r2SCAN meta-GGA predicts that an O atom (neighbours Ga at 1.86 Å (which has 4 O), Ga at 1.94 Å (4 O), In at 2.06 Å (5 O); 2.79 Å from the defect) at interstitial H (charge -1; as H on metal; nearest metals Ga at 1.6 Å, Zn at 1.7 Å, Ga at 3.1 Å, Ga at 3.1 Å and Ga at 3.1 Å) in low-density non-crystalline InGaZnO₄ (mass density 5.53 g/cm³) (remark: not checked against measurements; a learned potential made the glass; usually not the lowest form at this charge; without the cell's charged background, about 0.2 eV higher per unit of positive charge; with the core hole its sign may differ) has an initial-state O 1s binding-energy shift (relative to its element's mean in the defect-free film) of -0.14 eV and an initial-state O 1s binding-energy shift (relative to the same atom without the defect) of -0.48 eV.